First-principles data

compound & symmetry & method & remark & energy of mixing from LiNbO3 and LiTaO3 in the R3c structure [meV/atom] \\
\hline
rhombohedral ordered LiTa0.5Nb0.5O3 & R3, rhombohedral & optB88-vdW & doubtful: it includes the strain energy of another functional's geometry & 1.422 \\